DFT results

Si3Ge2Sn (space group P3m1) | r2SCAN | heat of formation: 0.09 eV/atom